Simulation summary

Neutral In on the Ga site (site 1 of 2) in monoclinic In₂GaAs₃ (Pm, No. 6) (24-atom cell, from the pure elements) was studied in MACE-MPA-0 (machine-learned potential), where its formation energy E_f equals 0.2 eV.
A neutral interstitial H atom in rhombohedral Ca₃La₂ (R-3m, No. 166) (35-atom cell, Ca-rich) was studied in LDA (remark: doubtful: it includes the strain energy of another functional's geometry), where its formation energy E_f equals -0.9 eV.
A neutral Se monovacancy in a sheet of Ni₂SeS₃ (36-atom cell, from the pure elements) was studied in optB86b-vdW (remark: doubtful: it includes the strain energy of another functional's geometry), where its formation energy E_f equals 0.4 eV.
A neutral Al monovacancy (site 2 of 2) in tetragonal HfZr₁₂Al₃ (P4/mmm, No. 123) (32-atom cell, from the pure elements) was studied in r2SCAN, where its formation energy E_f equals 3.7 eV.